Formula, Space group, Case, Method, Remark, Surface energy per unit area [J/m2], experiment
Pt2GaSb, Pmn21, "(100) surface, 3.8 Å film", PBEsol, -, 1.0, -
Ti2ZrCN2, P3m1, "(11-20) surface, 7.7 Å film", r2SCAN, doubtful: it includes the strain energy of another functional's geometry, 3.0, -
antifluorite K2Se, Fm-3m, "(111) surface, 4.3 Å film", LDA, -, 0.2, -
tantalum tetratelluride (TaTe4), #124, "(110)-oriented surface, t_film = 18.4 Å", PET-OMat-S (machine-learned potential), -, 0.1, -
CuAgHf4(100) surface, #12, t_film = 17.0 Å, PET-MAD-S 1.6 (machine-learned potential), -, 2.7, -
ReCoP, Pnma, "(010) surface, 5.6 Å film", SevenNet-l3i5 (machine-learned potential), -, 1.8, -
Al2NP, P3m1, "(11-20) surface, 6.9 Å film", PET-MAD-S 1.6+D3(BJ) (machine-learned potential), -, 0.7, -
L10 GaMn(101) surface, -, t_film = 8.7 Å, PBE, -, 1.3, -
TiW2ZrC4(010) surface, #12, t_film = 7.8 Å, PET-OMAD-S (machine-learned potential), -, 3.2, -
PdPtSi(10-10) surface, #189, t_film = 5.6 Å, PET-OMat-S (machine-learned potential), -, 1.5, -
AlGa2In2P5(010) surface, #8, t_film = 4.0 Å, PBEsol, -, 0.6, -
zirconium orthosilicate (ZrSiO4), #119, "(100)-oriented surface, t_film = 5.6 Å", r2SCAN, doubtful: it includes the strain energy of another functional's geometry, 0.8, -
LaNaTe2(10-10) surface, #166, t_film = 6.6 Å, PBEsol, -, 0.6, -
marcasite iron disulphide(010) surface, -, t_film = 10.8 Å, PET-OMAD-S (machine-learned potential), -, 1.4, -
NbHfN2(010) surface, #12, t_film = 4.6 Å, PET-MAD-S 1.6 (machine-learned potential), -, 2.8, -
rock salt vanadium monocarbide(001) surface, -, t_film = 12.3 Å, SevenNet-0 (machine-learned potential), -, 1.5, VC (Fm-3m): mean surface energy = 1.35 J/m²